DFT results

reaction AlH2(Me-amd)* → AlH(Me-amd)* + H* on Al/Ir-terminated IrAl(110), Me-amd: N,N'-dimethylacetamidinate
functional: rev-vdW-DF2
remark: this method missed its lab check; a bond is so stretched that an adsorbate may be little more than its pieces
barrier height from the adsorbed reactant to the transition state: 0.16 eV

reaction Ru(acac)2(CO)* → Ru(acac)(CO)* + acac* on Ru/Si-terminated CsCl-type RuSi(110), acac: acetylacetonate
functional: RPBE//rev-vdW-DF2
barrier height from the adsorbed reactant to the transition state: 0.47 eV

CH2NH2(ads) → CHNH2(ads) + H(ads) on CoSi2(110) with mixed Co/Si termination
functional: optB88-vdW//rev-vdW-DF2
remark: the same calculation in rev-vdW-DF2 missed its lab check
barrier height from the adsorbed reactant to the transition state: 1.23 eV

reaction Ru(PhEt)(chd)* → Ru(cyclo[C(CHCH3)CHCHCHCHCH])(chd)* + H* on Ru(0001) precovered with 7.5 O per nm², 1.59 nm² cell, PhEt: ethylbenzene, chd: 1,3-cyclohexadiene
functional: rev-vdW-DF2
remark: this method missed its lab check on clean surfaces' barriers
barrier height from the adsorbed reactant to the transition state: 0.35 eV
change in transition-state energy from the clean surface, with both energies relative to the gas: 0.49 eV

Si2H6* dissociation to 2 SiH3* on the Mo(110) surface covered with 2.9 (CH3)3CN per nm², surface cell area 1.75 nm²
functional: optB88-vdW//rev-vdW-DF2
remark: the same calculation in rev-vdW-DF2 missed its lab check on clean surfaces' barriers; it may split as it lands; the path may rise further; only an estimate, as no saddle converged
barrier height from the adsorbed reactant to the transition state: 0.28 eV

CF3C(O)CC(CF)O(a) → CC(O)CC(CF3)O(a) + F(a) on the Al-terminated (001) face of θ-CuAl2
functional: RPBE//rev-vdW-DF2
remark: the surface itself rearranges
barrier height from the adsorbed reactant to the transition state: 0.30 eV

elementary step PH3* + * → PH2* + H* on tetragonal MoSi2(112) with Si termination
functional: RPBE//rev-vdW-DF2
remark: the saddle has no imaginary mode on a rigid slab
barrier height from the adsorbed reactant to the transition state: 0.34 eV
transition-state energy relative to the gas-phase reactant: 0.10 eV

the reaction AlCl3* → AlCl2* + Cl* on Ir(111)
functional: optB88-vdW//rev-vdW-DF2
remark: the same calculation in rev-vdW-DF2 missed its lab check
barrier height from the adsorbed reactant to the transition state: 0.35 eV
transition-state energy relative to the gas-phase reactant: -1.69 eV

the reaction SiHI2* → SiHI* + I* on Ni/Si-terminated NiSi(111)
functional: r2SCAN+rVV10//rev-vdW-DF2
remark: the same calculation in rev-vdW-DF2 missed its lab check
barrier height from the adsorbed reactant to the transition state: 0.08 eV

splitting of chemisorbed CNH2 into adsorbed CNH and a hydrogen adatom on Al-terminated Al3Ti(110)
functional: rev-vdW-DF2
remark: this method missed its lab check
barrier height from the adsorbed reactant to the transition state: 1.20 eV

reaction cod* → cyclo[CCH2CH2CHCHCH2CH2CH]* + H* on Rh(211), cod: 1,5-cyclooctadiene
functional: r2SCAN+rVV10//rev-vdW-DF2
remark: the same calculation in rev-vdW-DF2 missed its lab check; the slab's lower magnetic state isn't used
barrier height from the adsorbed reactant to the transition state: 0.39 eV
transition-state energy relative to the gas-phase reactant: -2.77 eV

CH3NH2* dissociation into CH3* and NH2* on Cu(111)
functional: r2SCAN+rVV10//rev-vdW-DF2
remark: the same calculation in rev-vdW-DF2 missed its lab check
barrier height from the adsorbed reactant to the transition state: 2.30 eV
transition-state energy relative to the gas-phase reactant: 1.30 eV

reaction Al(N(CH3)2)(iPr-amd)* → Al(iPr-amd)* + N(CH3)2* on Al/Ni-terminated NiAl(110), iPr-amd: N,N'-diisopropylacetamidinate
functional: rev-vdW-DF2
remark: this method missed its lab check; the saddle has no imaginary mode on a rigid slab; the saddle is mainly another motion than the bond's breaking
barrier height from the adsorbed reactant to the transition state: 1.02 eV

the reaction SiFCH3* → SiCH3* + F* on Si-terminated tetragonal WSi2(112)
functional: rev-vdW-DF2
remark: this method missed its lab check; the surface itself rearranges
barrier height from the adsorbed reactant to the transition state: 0.68 eV

reaction cyclo[CH2CH2CH2CHCH]* → cyclo[CH2CH2CHCHCH]* + H* on Si-terminated TiSi(210) (axes b < c < a)
functional: rev-vdW-DF2
remark: this method missed its lab check
barrier height from the adsorbed reactant to the transition state: 0.71 eV
transition-state energy relative to the gas-phase reactant: -0.14 eV

splitting of chemisorbed MoO(OH) into adsorbed MoO2 and a hydrogen adatom on Si-terminated Mo3Si(110)
functional: optB88-vdW//rev-vdW-DF2
remark: the same calculation in rev-vdW-DF2 missed its lab check
barrier height from the adsorbed reactant to the transition state: 0.97 eV

bond scission in adsorbed CH2OH yielding HCHO* + H* on the Si/Ti-terminated (131) plane of the C54 polymorph of TiSi2 (Miller indices for a < b < c)
functional: r2SCAN+rVV10//rev-vdW-DF2
remark: the same calculation in rev-vdW-DF2 missed its lab check
barrier height from the adsorbed reactant to the transition state: 0.55 eV

the reaction AlH(Cp)* → Al(Cp)* + H* on Al-terminated RuAl(100)
functional: r2SCAN+rVV10//rev-vdW-DF2
remark: the same calculation in rev-vdW-DF2 missed its lab check; the top lies below the separated reactants or products
barrier height from the adsorbed reactant to the transition state: 0.90 eV

splitting of chemisorbed Ta(CH3)2Cl into adsorbed Ta(CH3)2 and a chlorine adatom on Al-terminated Al3Ta(110)
functional: RPBE//rev-vdW-DF2
barrier height from the adsorbed reactant to the transition state: 0.41 eV

the reaction MoO2(NH)* → MoO2N* + H* on Mo/N-terminated β-Mo2N(001)
functional: r2SCAN+rVV10//rev-vdW-DF2
remark: the same calculation in rev-vdW-DF2 missed its lab check
barrier height from the adsorbed reactant to the transition state: 1.31 eV

CH3C(CH3)NC(CH3)N* dissociation into CH3C(CH3)N* and CH3CN* on the Co/Si-terminated CoSi(100) surface
functional: rev-vdW-DF2
remark: this method missed its lab check
barrier height from the adsorbed reactant to the transition state: 0.59 eV

reaction Ti(CH3CH(CH3)O)4(NH)* → Ti(CH3CH(CH3)O)3(NH)* + CH3CH(CH3)O* on N/Ti-terminated TiN(100)
functional: optB88-vdW//rev-vdW-DF2
remark: the same calculation in rev-vdW-DF2 missed its lab check
barrier height from the adsorbed reactant to the transition state: 1.00 eV

the reaction ScHBr2* → ScBr2* + H* on Al/Sc-terminated Al3Sc(111)
functional: optB88-vdW//rev-vdW-DF2
remark: the same calculation in rev-vdW-DF2 missed its lab check
barrier height from the adsorbed reactant to the transition state: 0.21 eV

the reaction Al(acac)I2* → Al(acac)I* + I* on Al/Rh-terminated RhAl(110), acac: acetylacetonate
functional: rev-vdW-DF2
remark: this method missed its lab check; an adsorbate has partly split; the barrier may be too low, as DFT didn't follow the whole path
barrier height from the adsorbed reactant to the transition state: 0.14 eV

reaction Hacac* → acac* + H* on Si-terminated MnP-type RhSi(011) (axes b < a < c), Hacac: acetylacetone (enol), acac: acetylacetonate
functional: r2SCAN+rVV10//rev-vdW-DF2
remark: the same calculation in rev-vdW-DF2 missed its lab check; the barrier may be too low, as DFT didn't follow the whole path
barrier height from the adsorbed reactant to the transition state: 0.43 eV
transition-state energy relative to the gas-phase reactant: -1.25 eV

CHCHCHCHCH* → CHCHCHCHC* + H* on W(110)
functional: rev-vdW-DF2
remark: this method missed its lab check
barrier height from the adsorbed reactant to the transition state: 0.38 eV

reaction AlCpI2* → AlI2* + (Cp)* on Al/Co-terminated CoAl(110)
functional: rev-vdW-DF2
remark: this method missed its lab check; a bond is so stretched that an adsorbate may be little more than its pieces; close to its periodic image, so may depend on the cell's size; the barrier may be far too high, as the path may not begin at the reactant's lowest pose; only an estimate, as no saddle converged
barrier height from the adsorbed reactant to the transition state: 0.73 eV

H2O* → OH* + H* on Co(0001)
functional: r2SCAN+rVV10//rev-vdW-DF2
remark: the same calculation in rev-vdW-DF2 missed its lab check
barrier height from the adsorbed reactant to the transition state: 0.87 eV
transition-state energy relative to the gas-phase reactant: 0.32 eV